| formula | space group | theory | computed band gap [eV] |
|---|---|---|---|
| Pb₈In₁₅SbO₄₀ | #8 | HSE06 | 0.00 |